Simulation summary

Fr2MoOCl5 (I4mm), (1 0 0)-oriented surface, thickness t = 7.3 Å / r2SCAN / valence band maximum below the vacuum level 5.91 eV